the aqueous cleavage of the Si-N bond of Si(NH2)3-NHSiF3 (a cluster model of silicon nitride) by HF with H3O⁺, 3 further explicit waters, etchant at 1 mol/L, its parts already together, associative path | ωB97M-V/SMD//B3LYP-D4 (remark: this method missed its lab check; no saddle was found, so a constrained structure stands in for it) | electronic energy of the first saddle point (Si–F bond making with 2 H transfers) relative to the separated-reactant asymptote: -88.0 kJ mol⁻¹
hydrolysis of the Si–N bond in the silicon nitride cluster model SiF3-N(SiH3)2 by water in aqueous solution, pure water, 4 explicit water molecules added, via the associative pathway | ωB97M-V/SMD//B3LYP-D4 (remark: this method missed its lab check; no saddle was found, so a constrained structure stands in for it) | electronic energy ΔE of the first TS (formation of the silicon-oxygen bond) with the isolated reactants as zero: -26.5 kJ mol⁻¹
Si–Si bond rupture in aqueous medium with F⁻ as the etching species (silicon represented by the cluster Si(SiH3)F2–SiH3), with 4 extra explicit water molecules and 1 M etchant, via an associative route | ωB97M-V/SMD//B3LYP-D4 (remark: this method missed its lab check; no saddle was found, so a constrained structure stands in for it) | electronic energy ΔE of the first TS (formation of the silicon-fluorine bond) with the isolated reactants as zero: -36.7 kJ mol⁻¹ | E_elec of the Si–Si cleavage transition state TS2 relative to the sum of the isolated reactant energies: -18.2 kJ mol⁻¹
rupture of the silicon-silicon bond in SiH(OSiH3)(SiH3)-SiH3 (a molecular model of native oxide on Si) on attack by the NH2O⁻ ion in water, with 3 extra explicit water molecules and 1 M etchant, via an associative route | ωB97M-V/SMD//B3LYP-D4 (remark: this method missed its lab check) | TS1 electronic energy relative to infinitely separated reactants (Si-O bond forming, H transferring): -37.0 kJ mol⁻¹ | electronic energy of intermediate 1 (adduct) referenced to the infinitely separated reactants: -87.6 kJ mol⁻¹ | E_elec of the Si–Si cleavage transition state TS2 relative to the sum of the isolated reactant energies: -42.1 kJ mol⁻¹ | electronic energy of IM2 (bond cleaved, new group attached to the centre) with respect to the isolated reactants: -58.0 kJ mol⁻¹ | third-step (H transfer) transition-state electronic energy relative to the reactants at infinite separation: -16.6 kJ mol⁻¹ | Eel(product complex) − Eel(separated reactants): -172.1 kJ mol⁻¹
aqueous-phase Si–C bond cleavage by H2O in a SiF3-CH3 cluster model of low-k organosilicate glass, in water alone, 1 additional explicit solvent water, associative mechanism | ωB97M-V/SMD//B3LYP-D4 (remark: this method missed its lab check; a structure keeps a stray imaginary mode) | electronic energy ΔE of the first TS (formation of the silicon-oxygen bond) with the isolated reactants as zero: -11.2 kJ mol⁻¹